Simulation summary

Formula  Symmetry  System  Theory  Mean outward shift of the defect site's first shell of neighbours [Å]  Largest shift of a host atom [Å]
Sr2Pd4GeAs3  P-4m2  neutral Sr vacancy, 30-atom cell  DFT (r2SCAN)  -0.022  0.081
Y$_{2}$AgGa$_{9}$ intermetallic  P4/mmm  neutral yttrium vacancy, 24-atom supercell  DFT (r2SCAN)  -0.154  0.583
CaMg$_{2}$La intermetallic  Fm$\bar{3}$m  neutral calcium vacancy, 32-atom supercell  DFT (r2SCAN)  -0.149  0.149
K$_{3}$H$_{2}$F  I4/mmm  neutral hydrogen vacancy, 30-atom supercell  DFT (r2SCAN)  0.072  0.097
strontium calcium zinc arsenide (SrCaZn$_{2}$As$_{3}$)  P$\bar{1}$  neutral calcium-on-strontium antisite defect, 28-atom supercell  DFT (r2SCAN)  -0.035  0.049
ordered AlP$_{0.25}$As$_{0.25}$Sb$_{0.5}$  Amm2  neutral arsenic vacancy, 48-atom supercell  DFT-PBEsol  -0.367  0.536
ordered HfSnS$_{3.5}$Se$_{0.5}$  Pm  neutral sulfur vacancy (site 6 of 7), 24-atom supercell  r2SCAN+D3(BJ)  -0.124  1.082
W$_{6}$IrCo intermetallic  Pm$\bar{3}$  neutral cobalt-on-iridium antisite defect, 32-atom supercell  DFT (r2SCAN)  -0.037  0.039
HfMnPd$_{14}$ intermetallic  P4/mmm  neutral palladium vacancy (site 1 of 5), 32-atom supercell  DFT-PBEsol  -0.028  0.029
MoNi$_{6}$Al intermetallic  P4/mmm  neutral molybdenum vacancy, 32-atom supercell  DFT (r2SCAN)  -0.023  0.035
Sc4RhPd2Au  R-3m  neutral Rh vacancy, 32-atom cell  DFT (r2SCAN)  -0.005  0.050
Ruddlesden-Popper Al$_{2}$Gd$_{2}$SrO$_{7}$  -  neutral gadolinium-on-strontium antisite defect, 48-atom supercell  DFT-PBEsol  -0.058  0.127
Ga$_{2}$CdSiO$_{6}$  P$\bar{3}$m1  neutral gallium vacancy, 40-atom supercell  DFT (r2SCAN)  0.068  0.085
LaSc3O6  R3  neutral La vacancy, 40-atom cell  hybrid DFT (HSE06)  0.101  0.293
Mg3MoO6  R3  neutral Mg vacancy (site 3 of 3), 70-atom cell  DFT-PBEsol  0.111  0.289
scandium iron germanide (ScFeGe)  P4/nmm  neutral scandium-on-germanium antisite defect, 24-atom supercell  DFT (r2SCAN)  0.124  0.177
MgNb$_{2}$Ir$_{3}$ intermetallic  P4/mmm  neutral iridium-on-magnesium antisite defect, 24-atom supercell  DFT (r2SCAN)  -0.029  0.049
Al$_{3}$Ga$_{4}$As$_{6}$Sb  Cm  neutral arsenic-on-aluminum antisite defect (site 1 of 3), 56-atom supercell  DFT (r2SCAN)  0.121  0.127
Nb$_{4}$NiGa intermetallic  P4/mcc  neutral niobium vacancy, 24-atom supercell  DFT (r2SCAN)  -0.133  0.296
TiNb$_{14}$Al intermetallic  P4/mmm  neutral niobium vacancy (site 4 of 5), 32-atom supercell  DFT (r2SCAN)  -0.199  0.228
lanthanum zinc hafnium arsenide (LaZnHfAs$_{3}$)  P2$_{1}$/m  neutral lanthanum vacancy, 24-atom supercell  DFT (r2SCAN)  0.004  0.134
zinc molybdenum oxide (ZnMoO$_{4}$)  C2/m  neutral molybdenum vacancy (site 2 of 2), 24-atom supercell  hybrid DFT (HSE06)  -0.725  1.988
Ga$_{4}$In$_{3}$AsSb$_{6}$  P1  neutral gallium-on-indium antisite defect (site 3 of 3), 28-atom supercell  DFT (r2SCAN)  -0.134  0.149
gallium aluminum antimonide (GaAl$_{5}$Sb$_{6}$)  Pmm2  neutral aluminum-on-gallium antisite defect, 48-atom supercell  DFT (r2SCAN)  0.010  0.010